r2SCAN+rVV10 predicts that initially bare Si(111)-(2×2) adatom–rest-atom surface after adsorption of 3.9 HCl per nm² (in-plane supercell area: 1.53 nm2) (remark: a rebuilt layer, which a real surface needn't reach) has a ⟨q_Bader⟩, added Cl, CN_Si = 1 of -0.77 e and an average Cl–Si distance for added Cl with 1 bonded Si neighbours of 2.079 Å.

DD-PBE0 on HSE06 geometries predicts that Pt on Al's site in α-Al2O3 in R-3c (charge +2, spin 1/2, about C1 symmetry, nucleus: Pt with 6 O at 1.90 to 1.98 Å, part of the defect and with the most spin) (remark: transition-metal guests' couplings missed their lab check; much of the isotropic part may be the PAW potential's error; the orbital term is left out, and may be large) has an isotropic hfcc for ¹⁹⁵Pt of -580 MHz.

PBEsol on rescaled r2SCAN geometries predicts that the Ru-H pair (Ru on Mo's site and interstitial H) in Mo in Im-3m (108-site supercell) (remark: not checked against measurements) has an E_b of the most stable configuration found (E_b > 0 for attraction) of 0.126 eV.

r2SCAN + transition-state theory gives an H-occupied O vacancy in amorphous In-Ti oxide with In:Ti = 5:1 (site mean) (remark: a learned potential made the glass; not checked against measurements; in r2SCAN it would probably ionise first at some sites) a log10 of the hop rate (s⁻¹) for the lowest-barrier H jump between metal atoms, charge state +1, 100 °C of -5.9, a log10 of the hop rate (s⁻¹) for the lowest-barrier H jump between metal atoms, charge state +1, 250 °C of -0.5 and a log10 of the hop rate (s⁻¹) for the lowest-barrier H jump between metal atoms, charge state +1, 400 °C of 2.6.

HSE06 on r2SCAN geometries gives an In atom (bonded to 5 O; 3.67 Å from the defect) at interstitial H (charge +1; as a hydroxyl; nearest metals Zn at 2.5 Å, Zn at 2.5 Å, Ga at 2.5 Å, In at 2.7 Å and In at 3.2 Å) in In-Ga-Zn oxide (amorphous, 2:1:2 metal atomic ratio) (remark: such values missed their lab check, which had only other elements; a learned potential made the glass) a ¹¹⁵In NMR quadrupolar coupling parameter C_Q of 152 MHz.

PBEsol ΔSCF on r2SCAN+rVV10 geometries predicts that a surface As atom (bonded to 2 Ga and In, and to F of the adsorbate; 0.6 Å below the adsorbate-free surface's top heavy atom) beside reacted XeF2 (split into Xe (with no bond to the surface), F (on Ga) and F (on As)) on bare In0.5Ga0.5As(110) (coverage 0.69 per nm²) (remark: its lab check passed, but had no case like this; the alloy is an ordered stand-in; its calibration, in a metal, may not carry over; other products may be lower) has an As 3d5/2 BE (vs. E_vac of the adsorbate-free surface, one-point calibration to experiment) of 46.83 eV.

hybrid DFT (HSE06) predicts that the copper-vacancy pair (Cu_Zn–V_Zn) in wurtzite zinc monoxide (total magnetic moment 2 μB for q = -1 and 1 μB for q = -2, metastable configuration at q = -1) (remark: such energies were too low in their lab check) has a photon energy of vertical emission on electron capture at charge -1, if radiative of 0.71 eV, a vertical photoionization energy for electron emission from charge state -2 of 1.97 eV, a vertical emission energy for radiative hole capture at charge state -2 of 0.57 eV and a vertical photoionization energy for hole emission from charge state -1 of 1.84 eV.

PBEsol ΔSCF on r2SCAN+rVV10 geometries predicts that an N atom (in C6H18N3Ti; bonded to 2 C and Ti) of the adsorbed product of the step O-H* + Ti(NMe2)4 → O-Ti(NMe2)3* + HNMe2 on hydroxylated monoclinic ZrO2(-111), with 4.5 bridging OH per nm² (coverage 0.75 per nm²) (remark: not checked against measurements; the product may have lower forms) has a N 1s core-level shift with respect to N bound to 2 C and Ti in gaseous Ti(NMe2)4 of -0.55 eV.

hybrid DFT (HSE06) predicts that a barium-on-bismuth substitution in ferroelectric strontium bismuth tantalum oxide has a shortest Ba–O separation, defect charge +3 of 2.61 Å, a displacement of Ba from the lattice site in charge state +3 of 0.93 Å, a shortest Ba–O separation, defect charge +2 of 2.68 Å, a displacement of Ba from the lattice site in charge state +2 of 0.87 Å, a shortest Ba–O separation, defect charge -1 of 2.62 Å and a displacement of Ba from the lattice site in charge state -1 of 0.58 Å.

r2SCAN+rVV10//rev-vdW-DF2 predicts that the decomposition of surface-bound HCHO to surface-bound CH₂ and O on Rh(111) with 3.0 coadsorbed PF₃ per nm² (periodic surface cell of 1.01 square nanometres) (remark: not checked against measurements; the slab's lower magnetic state isn't used) has a ΔE_rxn (species adsorbed separately) of -0.33 eV.

hybrid DFT (HSE06) predicts that V_O defect in the interface region of GeO₂ on Ge(001) (at a depth of 0.9 Å in amorphous GeO₂ from interface 2, 2-fold coordinated by Ge) (remark: one site in one model) has a total spin moment in charge state -2 of 0.00 μ_B and a smallest Ge-Ge interatomic distance across the vacant site (charge state -2) of 4.35 Å.

harmonic transition-state theory on RPBE//rev-vdW-DF2 predicts that the reaction Cu(dmap)2* → Cu(CH3N(CH3)CH2CH(CH2)O)(dmap)* + H* on Al-terminated θ-CuAl2(001) precovered with 1.6 dmap per nm² (1.83 nm² cell, dmap: 1-dimethylamino-2-propoxide) (remark: the layer rearranges into a higher form than its reference, and a lower one may exist; the surface itself rearranges; may be too fast, as any rise to the separated fragments isn't counted) has a log10 k_fwd (s⁻¹) at 200 °C of -8.4, a log10 k_fwd (s⁻¹) at 300 °C of -4.7 and a log10 k_fwd (s⁻¹) at 400 °C of -2.1.

ωB97X-D3(BJ) gives the activated complex in the gas-phase protolytic reaction between Ga(C₂H₅)(OH)₂ and H₂O that yields Ga(OH)₃ and C₂H₆ (singlet pathway) a magnitude of the imaginary wavenumber of 1445 cm-1, a Ga–H bond length (additional bond between the reactants) of 1.83 Å, a Mayer bond order (MBO) of the additional Ga–H bond linking the reactants of 0.13 and a Σq_Hirshfeld (atoms of reactant 1) of 0.02 e.

hybrid DFT (HSE06) predicts that the silicon-silicon pair (Si_La–Si_La) in A-type lanthanum sesquioxide (energetically preferred configuration in each charge state) (remark: not checked against measurements) has a formation energy relative to the unstrained crystal at -1.5% hydrostatic volume strain, defect charge 0 of -75 meV, a formation energy relative to the unstrained crystal at +1.5% hydrostatic volume strain, defect charge 0 of 34 meV, a formation energy at -2% (001) biaxial strain relative to the unstrained crystal, q = 0 of -744 meV, a formation energy at +2% (001) biaxial strain relative to the unstrained crystal, q = 0 of 375 meV, a change in defect formation energy at -1% strain under uniaxial stress along [100] for charge state 0, most favorable orientation of -92 meV and a change in defect formation energy at +1% strain under uniaxial stress along [100] for charge state 0, most favorable orientation of -13 meV.

RPBE gives a single Hf adatom on θ-TaN(0001), with a full layer of NH in the places of the next N (remark: the same calculation in r2SCAN+rVV10 missed its lab check on metal adatoms; it has partly or wholly broken a bond of the surface; an idealized termination) an adsorption energy referenced to the isolated gas-phase atom (negative if bound) of -7.029 eV.

RPBE on rescaled r2SCAN geometries gives a free-standing (010) nanofilm (thickness 0.52 nm) of orthorhombic palladium monosilicide in Pnma (3-atomic-layer-thick film) a density of states at the Fermi level of 0.376 states/(eV atom).

LC-ωPBE-D3(BJ)/SMD//B3LYP-D4 gives the aqueous oxidation of the Si-Ge bond of Si(GeH3)(OH)F-GeH3 (a cluster model of SiGe) by HO2⁻ (3 further explicit waters, etchant at 1 mol/L, an alternative to the lowest path found, multistep oxidation) (remark: this method missed its lab check; rough, as a constrained structure stands in for a saddle; ωB97M-V's barriers for Ge and SiGe are far above those from measured etch rates) a Gibbs free energy of activation ΔG‡ at 25 °C for the greatest climb from the reactants or any previously reached minimum of 44.2 kJ/mol.

rev-vdW-DF2 gives the band of the bend of CH bonded to two C and Ru (mixed with the C-C stretch of CH bonded to two C and Ru; the 2nd highest in wavenumber of 4 such; 2 modes per cell) at the reacting site after the step O-H* + Ru(EtCp)(dmpd) → O-Ru(EtCp)* + Hdmpd (dmpd = 2,4-dimethylpentadienyl) on hydroxylated (1̄11)-oriented monoclinic HfO₂ surface with 2.3 × 10¹⁴ terminal and 2.3 × 10¹⁴ bridging OH per cm² (slab model with a cell area of 1.3 nm²) (remark: not checked against measurements; the product may have lower forms) an infrared band strength per cell for out-of-plane polarisation of 0.2 km/mol.

DFT (PBEsol) gives the band of the O-H stretch of weakly hydrogen-bonded OH bonded to Si (the higher in wavenumber of 2 such; 3 modes per cell) at the reacting site before the step O-H* + HfCl4 → O-HfCl3* + HCl on α-cristobalite SiO2(101) with 4.9 single silanols per nm² (1.6 nm² cell) a mean bond distance of the stretching bonds of 0.979 Å.

transition-state theory on r2SCAN+rVV10 predicts that the reaction Si-Si + HCl → Si-Cl + H-Si of one molecule with one Si-Si bond in amorphous SiO_x network with stoichiometry x = 1.5 (represented by Si₄₄O₆₆) (scission of a representative 2.37 Å Si–Si bond, attacked end attached to 3 O and 1 Si, leaving end to 2 O and 2 Si at 99°, 109° and 117° relative to the scissile bond) (remark: not checked against measurements; the glass is a bond-switching model; other bonds change too; may be several orders of magnitude too high; no tunnelling or back reaction) has a log10(k/s⁻¹) at 25 °C, with the molecule already next to the bond of -4.6 and a log10(r/s⁻¹) for the per-bond rate r at 25 °C and an equilibrium gas pressure of 1 bar of -26.5.

HSE06 on r2SCAN geometries predicts that an In atom (bonded to 5 O and 1 H; to 6 O without the defect; 1.95 Å from the defect) at an O vacancy holding two H (charge 0; as two H on metals; the missing O was bonded to 3 In and 1 Zn; nearest metals Zn at 2.3 Å, In at 2.3 Å, In at 2.4 Å, In at 2.5 Å and In at 3.0 Å) in In-Ga-Zn oxide (amorphous, 1:3:6 metal atomic ratio) (remark: such values missed their lab check, which had only other elements; a learned potential made the glass) has a ¹¹⁵In NMR quadrupolar coupling parameter C_Q of 254 MHz.

rev-vdW-DF2 predicts that the reaction Ru(C2H5)Cp(CO)2* → Ru(C2H5)Cp(CO)* + CO* on Ru(10-15) precovered with 8.9 O per nm² (periodic surface cell of 1.69 square nanometres) (remark: this method missed its lab check on clean surfaces' barriers; the layer has a lower arrangement that the search missed; the barrier may be too high, as the path starts above the reactants' lowest state; the layer rearranges into a higher form than its reference, and a lower one may exist; the search may have missed a lower arrangement of the layer; it binds differently on the clean surface) has a ΔΔE_TS (covered − clean, each vs. gas phase) of 1.95 eV.

hybrid DFT (HSE06) predicts that the lithium-lithium pair (Li_Al–Li_Al) in w-aluminium nitride (energetically preferred configuration in each charge state) (remark: the pair may not be bound; not checked against measurements) has a (−3/−2) CTL above the VBM of 2.19 eV, a rate of change with pressure of E_T − E_V for the (-2/-3) level of 3 meV/GPa and a pressure coefficient of the depth of the (-2/-3) charge transition level below the conduction band edge of 41 meV/GPa.

HSE06 on r2SCAN geometries gives an O atom (bonded to 3 In; 3.06 Å from the defect) at an O vacancy holding one H (charge +1; as H on metal; the missing O was bonded to 3 In and 1 Zn; nearest metals In at 2.1 Å, In at 2.2 Å, In at 2.6 Å, Zn at 3.3 Å and In at 3.4 Å) in amorphous ternary oxide containing indium and zinc in a mole ratio of 5 to 1 (remark: such values missed their lab check; a learned potential made the glass) a NQCC C_Q for ¹⁷O of 5.72 MHz.